Simulation summary

1. monoclinic zirconium(IV) oxide, defect pair of Cl incorporated on the O sublattice and Mg incorporated on the Zr sublattice, charge -2, spin 1/2, on the O site with 3 Zr at a mean 2.09 Å, about C1 symmetry, nucleus: Zr with 7 O at 2.03 to 2.28 Å, 3.98 Å from the atom with the most spin: HSE06 (remark: not checked against measurements) CQ(⁹¹Zr) -27.7 MHz, asymmetry parameter η 0.34